hydroxylated m-HfO₂(-111) (2.3 terminal OH/nm², 2.3 bridging OH/nm²), full inhibitor layer of butanethiol (bound by BuSH + OH* → C4H9S* + H2O), grafting density 3.8 molecules/nm², 1.31 nm² simulation cell by optB88-vdW//r²SCAN+rVV10 (remark: r2SCAN+rVV10 missed its lab check on layers' densities and losses; the full layer is unfavourable at 200 °C and 100 Pa) → mean ΔE_r per molecule -0.23 eV
clean (100)-oriented TiN surface, full inhibitor layer of 1,3-diisopropylimidazol-2-ylidene (bound by IiPr → C9H15N2* + ½ H2), grafting density 1.7 molecules/nm², 1.78 nm² simulation cell by RPBE//r²SCAN+rVV10 (remark: r2SCAN+rVV10 missed its lab check on layers' densities and losses; its electronic state is in doubt) → mean ΔE_r per molecule 0.87 eV
uncovered cubic TaN(100) in a distorted form, full inhibitor layer of bis(dimethylamino)dimethylsilane (bound by SiMe2(NMe2)2 → SiC4H12N* + C2H6N*), grafting density 1.3 molecules/nm², 1.54 nm² simulation cell by RPBE//r²SCAN+rVV10 (remark: r2SCAN+rVV10 missed its lab check on layers' densities and losses; its electronic state is in doubt) → mean ΔE_r per molecule 0.23 eV
W(110) (clean surface), full inhibitor layer of pinacolborane (bound by HBpin → BC6H12O2* + ½ H2), grafting density 2.7 molecules/nm², 1.48 nm² simulation cell by optB88-vdW//r²SCAN+rVV10 (remark: r2SCAN+rVV10 missed its lab check on layers' densities and losses) → mean ΔE_r per molecule -1.28 eV